DFT results

[r2SCAN+rVV10] WSn₂S₅Se [#8]: ⟨d⟩ from the W site to its 6 NNs = 2.474 angstrom